Calculated properties

Q: What does HSE06-D3//r2SCAN+rVV10 give for atomic O adsorbed on bare β-Si₃N₄(101̄0) (adsorbate density 0.76 nm^-2) (remark: not checked against measurements; a bond of the surface opens)?
A: The adsorption energy (negative if bound) is -5.97 eV and the adsorption energy (against half a free O2 molecule) is -3.25 eV.

Task: estimate the RPBE on rescaled r2SCAN geometries result for a freestanding 0.71 nm (111) film of Al₃Sc (space group Pm3̄m) (thickness of 3 atomic planes) (remark: not checked against measurements).
Answer: excess energy over the bulk crystal (0 K) 0.353 eV/atom and excess energy per nominal surface area (0 K) 1.15 J/m²

Task: estimate the ωB97M-V//ωB97X-D3(BJ) result for the gas-phase ion-pair formation e⁻ + GeHEt → GeEt⁺ + H⁻ + e⁻ (remark: not checked against measurements).
Answer: thermochemical threshold energy at 0 K 8.88 eV

Q: What does r2SCAN+rVV10 give for the reaction O-[C3H9Si]* + InMe3 → O-InMe2* + [C3H9Si]Me (InMe3 = trimethylindium) at a full inhibitor layer of (dimethylamino)trimethylsilane (bound by SiMe3(NMe2) + H* → SiC3H9* + C2H7N; 2.8 per nm²) on amorphous SiO₂ surface bearing 4.1 OH groups per nm² (slab cell with a surface area of 1.45 nm²) (remark: one patch of a glass that a learned potential made; the slab has a lower form)?
A: The Bader charge of the reacting O atom at the transition state is -1.64 e, the Bader charge of the reacting Si atom at the transition state is 2.90 e, the Bader charge of the reacting In atom at the transition state is 1.38 e and the Bader charge of the reacting C atom at the transition state is -0.54 e.